{"formula": "K₂AgBiSb₂ (potassium silver bismuth antimonide)", "sg": "P4̄m2", "xc": "DFT-PBEsol", "remark": "doubtful", "density of states within about 0.2 eV of the Fermi level [states/eV per atom]": 0.145}
{"formula": "CoRh intermetallic", "sg": "P3m1", "xc": "r²SCAN+rVV10", "remark": "doubtful: it includes the strain energy of another functional's geometry", "formation energy [eV per atom]": 0.06}
{"formula": "SnO₂ (tin oxide)", "sg": "P6₃mc", "case": "biaxial ε∥ = +1.5%, (0001) plane", "xc": "PBE+D3(BJ)", "energy relative to the unstrained cell [meV/atom]": 5.965, "mean in-plane stress, positive in tension [GPa]": 4.839}
{"formula": "MnPtSb", "sg": "P-43m", "xc": "PET-OMat-S (machine-learned potential)", "shear modulus (Hill average) [GPa]": 25.31, "Young's modulus (Hill average) [GPa]": 70.03, "highest zone-centre vibration of the computed cell [cm⁻¹]": 201.2, "energy relative to the F-43m order [meV/atom]": 184.4, "Poisson's ratio (Hill average)": 0.384, "longitudinal speed of sound in a polycrystal [km/s]": 3.671}
{"formula": "VSe2", "case": "sheet", "xc": "PET-OMat-S (machine-learned potential)", "lowest optical phonon at the zone centre (negative if imaginary) [cm⁻¹]": 120.3}
{"formula": "As", "case": "2D slab", "xc": "DFT-PBEsol", "mean in-plane Young's modulus of the sheet [N/m]": 54.60}
{"formula": "Hf1 O8 Si1 Zr2", "sg": "Pmm2", "xc": "DFT-PBE", "remark": "doubtful: it includes the strain energy of another functional's geometry", "formation energy [eV per atom]": -2.94}
{"formula": "GeSi3C3Sn", "sg": "P3m1", "case": "at 6 GPa", "xc": "TPSS", "density of states within about 0.2 eV of the Fermi level [states/eV per atom]": 0.173}